DFT results

Calculations on a 2D form of Bi2Te3 with DFT-PBEsol yield an electron band mass of 0.09 m₀.
With DFT-r2SCAN, we obtain for Hf substituting for Ti in a sheet of TiSe2 (25% Hf) a work function Φ of 5.4 eV.
Calculations on the (010) surface of Ga3PAs2 [Imm2] (18.0 Å film) with DFT-r2SCAN yield a calculated band gap of 1.3 eV.
Calculations on the (10-10) surface of YSc2N3 [P-3m1] (8.5 Å film) with DFT-PBEsol yield an average nearest-neighbour interatomic distance of 2.093 Å, a slab thickness between the outermost nuclei of 6.961 Å and a separation of the closest pair of atoms of 1.983 Å.
Calculations on tetragonal AlScN2 (110) [P4/mmm] (15.0 Å film) with r2SCAN+D3(BJ)-ATM yield a calculated band gap of 1.5 eV.
Calculations on cubic Cu2Ni [Fm-3m] with DFT (LDA) yield a mean atomic volume of 13 A^3/atom.
With DFT-PBE, we obtain for the (100) surface of rutile VO2 [P42/mnm] (4.6 Å film) a work function Φ of 5.5 eV. Measurements on VO2 (P21/c) find a work function of 4.81 eV.
Calculations on 2H-SiGe (11-20) (7.9 Å film, hydrogen-capped) with DFT-PBE yield an IP of 4.8 eV.
Calculations on a neutral missing In atom in monoclinic Ga3InSe4 [P2_1/m] (32-atom cell) with DFT-HSE06 (remark: doubtful) yield a calculated largest gap near E_F of 1.440 eV, a net magnetic moment of the simulation cell (spin only) of 0.250 Bohr magnetons and a largest local magnetic moment (spin contribution) of 0.027 Bohr magnetons.
Calculations on the (111) surface of vacancy-ordered double perovskite Cs2SnBr6 [Fm-3m] (6.2 Å film) with DFT-PBEsol yield a CBM depth below vacuum of 4.5 eV.
With DFT-PBE, we obtain for the (100) surface of NiPdGe2 [Pmn21] (5.3 Å film) a density of electronic states g(E) within roughly 0.2 eV on either side of the Fermi level of 0.430 states/eV per atom.
Calculations on the (010) surface of HfTiSi2 [P21/m] (5.5 Å film) with PET-OMat-S (machine-learned potential) yield a surface formation energy of 1.8 J m-2.
With DFT (LDA), we obtain for P substituting for Sn in SnGe3 [P3m1] (11.1% P) a density of electronic states g(E) within roughly 0.4 eV on either side of the Fermi level of 0.156 states/eV per atom.
With PET-OMAD-S (machine-learned potential), we obtain for monoclinic Ca2Si2As3Br3 (010) [Cm] (4.1 Å film) a surface formation energy of 0.3 J m-2.
Calculations on rhombohedral SnMgN2 (11-20) [R3m] (6.8 Å film) with DFT (LDA) yield a surface formation energy of 1.6 J m-2.
Calculations on a 2D form of monoclinic BiSbSeTe2 [P2/m] (1 layer) with DFT-HSE06 yield an IP of 5.4 eV.